First-principles data

* monoclinic RhPt$_2$Pd$_8$(110) surface (C2/m, No. 12), 11.2 Å thick: DFT (PBEsol) surface energy σ 2.17 J m⁻²
* anti-ThCr2Si2-type Gd$_2$BiO$_2$(100) surface, 5.8 Å thick: r2SCAN meta-GGA surface energy σ 1.02 J m⁻²
* cubic inverse perovskite Ca$_3$GeO, chlorine incorporated on the germanium sublattice, 1/8 substitution: SevenNet-0+D3(BJ) (machine-learned potential) energy of substitution -0.87 eV
* monoclinic Pb$_7$S$_2$Se$_2$Te$_3$ (C2/m, No. 12): r2SCAN meta-GGA lattice parameter along the a axis 7.681 Å, lattice constant b 4.435 Å, unit cell dimension c 25.44 Å
* trigonal Pd$_2$NiSb$_6$(10$\bar{1}$0) surface (P$\bar{3}$1m, No. 162), 5.7 Å thick: MACE-MPA-0 (machine-learned potential) surface energy σ 0.55 J m⁻²
* Zr$_2$TiSe$_6$, neutral selenium vacancy in a sheet, supercell size: 36 atoms, reference: pure elements: r2SCAN meta-GGA energy of formation 2.43 eV
* trigonal YScAu$_2$Ga$_2$ (P$\bar{3}$m1, No. 164): DFT-LDA average DOS within approximately ±0.2 eV of the Fermi level 0.436 states/eV per atom
* hexagonal LiNbO$_2$ (P6$_3$/mmc, No. 194), ruthenium incorporated on the lithium sublattice, 1/8 substitution: r2SCAN meta-GGA calculated widest gap in the density of states around E$_F$ 0.530 eV, calculated HOMO-LUMO gap 0.000 eV
* monoclinic YPt$_2$In(010) surface (P2$_1$/m, No. 11), 8.7 Å thick: r2SCAN+SOC average DOS within approximately ±0.2 eV of the Fermi level 0.448 states/eV per atom
* monoclinic Se$_2$PtS$_6$ (C2/m, No. 12): AK13 (remark: doubtful) hole conductivity effective mass (directional harmonic mean) 1.012 m0
* CsCl-type LaAg (Pm-3m): r2SCAN meta-GGA E$_{form}$ -0.26 eV atom⁻¹
* tetragonal BaAgO$_2$ (P4/mmm, No. 123), calcium incorporated on the barium sublattice, dopant: Ca, 12.5%: MS2 average DOS within approximately ±0.4 eV of the Fermi level 0.154 states/eV per atom
* tetragonal Sn$_2$SiGe$_3$ (I$\bar{4}$m2, No. 119), neutral germanium-on-tin antisite, simulation box of 30 atoms: r2SCAN meta-GGA average outward movement of the atoms coordinating the defect site -0.135 Å, max. displacement of host atoms 0.149 Å
* rhombohedral W$_4$Ni$_9$(10$\bar{1}$1) surface (R$\bar{3}$m, No. 166), 7.9 Å thick: DFT (PBEsol) work function Φ 4.84 eV
* CrPt6In (P4/mmm), Cu substituting for Cr, 1 in 4: r2SCAN meta-GGA lattice parameter along the a axis 3.952 Å, unit cell dimension c 7.910 Å, avg. dopant–NN distance (12 neighbors) 2.759 Å, relative change in volume per atom -0.317 %
* rhombohedral V$_6$WO$_{12}$ (R$\bar{3}$, No. 148), neutral oxygen interstitial, simulation box of 38 atoms: HSE06 hybrid DFT total spin moment m$_s$ of the cell 22 μ_B, largest on-site spin moment 1.643 μ_B
* orthorhombic In$_5$Al (Cmmm, No. 65): r2SCAN meta-GGA average volume per atom 24.8 Å³/atom
* monoclinic Sc$_3$Fe$_8$Ga (Cm, No. 8): r2SCAN meta-GGA lattice parameter along the a axis 8.564 Å, lattice constant b 4.943 Å, unit cell dimension c 8.549 Å
* hexagonal Ti$_4$InSnC$_2$ (P$\bar{6}$m2, No. 187), neutral titanium-on-indium antisite, supercell size: 32 atoms, reference: pure elements: DFT (PBEsol) energy of formation 1.36 eV
* monoclinic Ba$_4$Ag$_2$O(100) surface (P2$_1$/m, No. 11), 14.6 Å thick: HSE06 hybrid DFT average DOS within approximately ±0.2 eV of the Fermi level 0.598 states/eV per atom
* Hf3Pt2PdZnIn2, (010) film, about 13 Å thick ({10-10} on the underlying hexagonal axes), with Al for the outermost In: vdW-DF-cx work function Φ 3.86 eV
* tetragonal ordered Zr$_{0.2}$Ti$_{0.8}$Fe(110) surface (P4/mmm, No. 123), 8.4 Å thick: HSEsol work function Φ 4.52 eV
* tetragonal SrMgGaGe$_2$ (I$\bar{4}$m2, No. 119), neutral germanium vacancy, simulation box of 25 atoms: mBEEF average DOS within approximately ±0.4 eV of the Fermi level 0.264 states/eV per atom
* rhombohedral Sb$_2$SSe$_2$ (R$\bar{3}$m, No. 166), ultrathin sheet, layer number N = 1: r2SCAN+D3(BJ) electron affinity χ 4.76 eV
* rhombohedral Ti$_4$TaV$_3$C$_4$ (R3m, No. 160), neutral vanadium vacancy, simulation box of 24 atoms: HISS average DOS within approximately ±0.4 eV of the Fermi level 0.437 states/eV per atom
* orthorhombic YNbN$_2$O (Ima2, No. 46): MACE-MPA-0+D3(BJ) (machine-learned potential) arithmetic mean of the Voigt and Reuss shear moduli 68.35 GPa, aggregate Young's modulus Y (VRH) 182.0 GPa, max. Γ phonon freq. (computed cell) 872.0 cm-1, Poisson's ratio (Voigt–Reuss–Hill average) 0.331, longitudinal wave velocity of the polycrystalline aggregate 6.754 km/s, S-wave velocity of the polycrystalline material 3.394 km/s
* Ti2CuAl3 (P63/mmc), (10-10) surface, 8.9 Å film: EAM (force field) surface energy σ 1.08 J m⁻²
* trigonal ordered SnTe$_{0.25}$S$_{1.75}$ (P3m1, No. 156), ultrathin sheet, layer number N = 1: r2SCAN meta-GGA calculated lowest direct bandgap 1.169 eV
* SrAu2AgGe, (010) film, about 9 Å thick ({100} on the underlying tetragonal axes), with Pb for the outermost Ge: DFT (PBEsol) average DOS within approximately ±0.2 eV of the Fermi level 0.527 states/eV per atom
* tetragonal CoSn$_2$ (I4/mcm, No. 140), arsenic incorporated on the cobalt sublattice, 1/8 substitution: HSE06 hybrid DFT (remark: doubtful: it includes the strain energy of another functional's geometry) energy of substitution 1.60 eV
* orthorhombic Ta$_3$Ti$_2$Tl$_3$ (Amm2, No. 38): r2SCAN meta-GGA calculated band gap 0.00 eV
* Au4Zn (R-3m), (10-11) surface, 5.0 Å film: r2SCAN meta-GGA surface energy σ 0.80 J m⁻²